{"compound": "RuCo", "space_group": "No. 166", "system": "(11-20) surface, film thickness 6.4 Å", "method": "PBEsol", "mean distance to the closest neighbouring atom [angstrom]": 2.450, "vertical distance between the film's topmost and bottommost nuclei [angstrom]": 4.981, "minimum atomic pair distance r_min [angstrom]": 2.398}
{"compound": "C11b niobium disilicide", "space_group": "No. 139", "system": "(100) surface, film thickness 6.6 Å", "method": "PBE", "mean distance to the closest neighbouring atom [angstrom]": 2.557, "vertical distance between the film's topmost and bottommost nuclei [angstrom]": 4.717, "minimum atomic pair distance r_min [angstrom]": 2.526}